First-principles data

compound & space group & case & functional & remark & density of states within about 0.2 eV of the Fermi energy [states/eV per atom] \\
\hline
Ba2InP2 & Cmc2_1 & +1.5% biaxial strain in (001), no Poisson relaxation & DFT (r2SCAN) & doubtful & 0.285 \\
phi-AgIn2 & I4/mcm & +1.5% uniaxial strain along [110] & vdW-DF3-opt1 & - & 0.406 \\